Simulation summary

SrZn2In2 (I4/mmm) by DFT-r2SCAN → states at the Fermi level per eV per atom of its element (Sr 4d) 0.48, states at the Fermi level per eV per atom of its element (Zn 3d) 0.008, states at the Fermi level per eV per atom of its element (In 5s) 0.058, states at the Fermi level per eV per atom of its element (In 5p) 0.40
TlAlW2O8 (P-3m1) by DFT-r2SCAN → electron mass (in the ab plane) 3.5 m_e, electron mass (along c) 6.5 m_e